Cu (copper) (Fm-3m), (001) biaxial strain, ε = +0.8% by PBE -> density of states N(E) averaged over approximately EF ± 0.2 eV 0.304 states/eV per atom, average band velocity magnitude at EF 10.91 10⁵ m/s, ħω_p (directional average) 8.949 eV, bare in-plane plasma frequency ωp,ab 8.957 eV, Drude plasma energy ħω_p along the c axis 8.932 eV, (ρλ)_avg over directions 6.780 10⁻¹⁶ Ω m²; vs measured: unstrained Cu (Fm-3m): plasma energy = 8.88 eV (Drude fit to measured dielectric function), plasma energy = 8.4 eV (300 K, infrared Drude fit)
AlB2-type yttrium diboride by WC -> density of states N(E) averaged over approximately EF ± 0.2 eV 0.319 states/eV per atom, average band velocity magnitude at EF 6.150 10⁵ m/s